In2ZrF6 in P-31m, at 3 GPa; r2SCAN+rVV10; average volume per atom 16.9 Å³/atom
triclinic C20H17ClN2O4 in P1; PBEsol0; calculated smallest direct gap 4.987 eV